Computed values

- scheelite-type NdAsO4, (0 0 1) surface plane, 8.6 Å slab: DFT (PBEsol) computed band gap 0.00 eV